Calculated properties

Compound, Case, Method, Remark, Result
dimerized Si(100)-(2×1) slab with one Si–NH₂ and one Si–H bond per dimer (all Si–NH₂ on the same side of the row), "band of the scissor of NH2 bonded to Si (4 modes per cell), 1.2 nm² per periodic cell", DFT (PBEsol), "not checked against measurements; rough, from few k-points", "IIR per cell (in-plane, x + y) 38 km/mol"
"freestanding Hf₀.₅Zr₀.₅O₂ membrane with (112) faces and 12 cation layers, derived from the tetragonal P42/nmc polymorph", "indices defined for lattice constants 3.6, 3.6, 5.2 Å, hafnium and zirconium occupying alternate planes, nothing adsorbed", r²SCAN+rVV10, not checked against measurements; it may have no barrier to the lower form; only metastable, cation Bader charge averaged over cation layer 1 on both sides (layer 1 = outermost) 2.59 e; cation Bader charge averaged over cation layer 2 on both sides (layer 1 = outermost) 2.64 e; cation Bader charge averaged over cation layer 3 on both sides (layer 1 = outermost) 2.68 e; cation Bader charge averaged over cation layer 4 on both sides (layer 1 = outermost) 2.67 e; cation Bader charge averaged over cation layer 5 on both sides (layer 1 = outermost) 2.68 e; cation Bader charge averaged over cation layer 6 on both sides (layer 1 = outermost) 2.68 e